Ga2Al2SbAs3 (space group R3m)
functional: GFN1-xTB (tight binding)
lowest optical phonon frequency at Γ (imaginary shown as negative): 25.43 cm-1

Ta3VO10 (tantalum vanadium oxide) (space group Pm, #6), (001) biaxial strain, ε∥ = +2%, ε⊥ = 0
functional: GLLB-SC
remark: doubtful
directional harmonic mean hole mass ⟨1/mh*⟩⁻¹: 3.631 m₀

Ni
functional: DFT (PBE)
ΘD (elastic): 483.9 K
expt.: Debye temperature = 450 K (fcc)

ordered Sn0.2Si0.3Ge0.5 (space group I-4m2, #119)
functional: SevenNet-l3i5 (machine-learned potential)
C44: 28.61 GPa
Poisson's ratio (Voigt–Reuss–Hill average): 0.324
Vickers hardness predicted by an empirical model: 3.992 GPa
longitudinal wave speed cL in a polycrystal: 4.689 km/s
shear sound speed (polycrystalline): 2.391 km/s
ΘD (elastic): 274.3 K

In2GaAl3N6 (space group P3m1), at 10 GPa
functional: PBEsol+D3(BJ)
directional harmonic mean hole mass ⟨1/mh*⟩⁻¹: 0.549 m₀

Cu3Au5 intermetallic (space group I4/mmm, #139), under uniaxial strain of -2.4% in the [110] direction
functional: DFT (PBE)
average DOS within approximately ±0.2 eV of the Fermi level: 0.275 states/eV per atom

Mo2S3Te (space group Imm2), +0.75% biaxial strain in the (010) plane
functional: PBE+D3(BJ)
unit-cell parameter a: 3.257 angstrom
lattice parameter b: 25.33 angstrom
unit-cell parameter c: 5.607 angstrom
ρ: 5.967 g/cm^3
average distance from each atom to its closest neighbor: 2.455 angstrom
shortest center-to-vertex distance in the Te coordination polyhedron: 2.691 angstrom

CrRh3Pb3Sn2 intermetallic (space group Fmmm, #69)
functional: DFT (PBE)
computed gap between occupied and unoccupied bands at the sampled k-points (may overestimate the band gap, reported as 0 below 0.1 eV): 0.00 eV

GaAlNP (space group P-6m2, #187)
functional: DFT (PBE)
average volume per atom: 15.8 Å³ per atom

YRu3Si2 (yttrium ruthenium silicide) (space group P6/mmm, #191)
functional: PET-OMat-S (machine-learned potential)
formation enthalpy: -0.64 eV per atom

ordered Ge0.5SiSn0.5C (space group Imm2, #44), +0.75% (010) biaxial strain
functional: DFT (r2SCAN)
distance from Sn to its farthest first-shell neighbor: 2.398 angstrom
out-of-plane strain ε⊥ for the (010) orientation: -0.608 %

SbB2N3 (space group C2/m, #12)
functional: rev-vdW-DF2
average electron effective mass: 0.59 m₀

GeTiO3 (space group Pm-3m, #221)
functional: DFT (PBE)
Poisson's ratio (Voigt–Reuss–Hill average): 0.298
longitudinal wave speed cL in a polycrystal: 7.837 km/s
shear sound speed (polycrystalline): 4.201 km/s
ΘD (elastic): 614.4 K

Pb2HfNbO6 (space group P4/mmm), at 5 GPa
functional: MACE-MPA-0 (machine-learned potential)
average volume per atom: 13.8 Å³ per atom

perovskite-type RbNbO3 (space group Amm2, #38)
functional: DFT (PBEsol)
distance from O to its farthest first-shell neighbor: 2.005 angstrom

Co2PtAl intermetallic (space group Pmmm, #47)
functional: DFT (PBEsol)
unit-cell parameter a: 2.652 angstrom
lattice parameter b: 3.593 angstrom
unit-cell parameter c: 5.137 angstrom
ρ: 11.53 g/cm^3
average distance from each atom to its closest neighbor: 2.509 angstrom